Computed values

Se in strained Al<sub>48</sub>N<sub>48</sub> (ε = −1%); HSE (32% exact exchange); formation energy relative to the unstrained binary compounds: 14 meV per cation